{"compound": "calcium fluoride (CaF₂)", "system": "slab model of the (010) surface, ~8 Å thick, outermost F replaced by Br", "method": "r2SCAN+D3(BJ)", "ionisation energy [eV]": 6.26}
{"compound": "zirconium dioxide (ZrO₂)", "space_group": "No. 62", "system": "(010) surface, slab thickness = 3.4 Å", "observed": "ZrO2 (phase not stated): electron affinity = 2.4 eV", "method": "AM05", "electron affinity [eV]": 2.74}